Calculations on AgCoSn4 (#123) with PBEsol yield a formation energy of -0.05 eV/atom.
With PET-MAD-S 1.6 (machine-learned potential), we obtain for CaMgLaAg (F-43m) a formation energy of -0.17 eV/atom.
Calculations on CdMg2Te4Zn (#25) with PBEsol yield a formation energy of -0.60 eV/atom.
Calculations on Mo5Ta3 (#229) with HSE06 (remark: doubtful: it includes the strain energy of another functional's geometry) yield a formation energy of -0.17 eV/atom.
Calculations on SSe2TeZn4 (#160) with PBEsol yield a formation energy of -0.37 eV/atom.
Calculations on AgNb2 (#139) with PET-OMAD-S (machine-learned potential) yield a formation energy of 0.15 eV/atom.
With r2SCAN+D3(BJ), we obtain for RbSi (P3m1) a formation energy of 0.08 eV/atom.
Calculations on TiV3 (#225) with RPA@r2SCAN yield a formation energy of 0.06 eV/atom.